Computed values

Boltzmann equation in r²SCAN+U gives Pt2TiO6 [Pbcn] (temperature: 300) a κl,avg (300 K, phonon BTE, r2SCAN+U) of 27.55 W m-1 K-1, a r2SCAN+U BTE phonon thermal conductivity κph in the direction of poorest heat conduction at 300 K of 21.39 W m-1 K-1, a r2SCAN+U Boltzmann-transport phonon thermal conductivity anisotropy factor (highest/lowest direction) at T = 300 K of 1.54, a mean phonon Γ/ω at 300 K (r2SCAN+U BTE) of 0.64 % and a relative contribution of phonon coherences to the lattice thermal conductivity at 300 K (BTE, r2SCAN+U) of 1.87 %.
Boltzmann equation in r²SCAN+U predicts that NiSiO3 [R-3] (temperature: 300) (remark: without scattering by spins) has a κl,avg (300 K, phonon BTE, r2SCAN+U) of 23.30 W m-1 K-1, a r2SCAN+U phonon thermal conductivity at 300 K in the direction of poorest heat conduction of 21.4 W m-1 K-1 and a r2SCAN+U Boltzmann-transport phonon thermal conductivity anisotropy factor (highest/lowest direction) at T = 300 K of 1.14.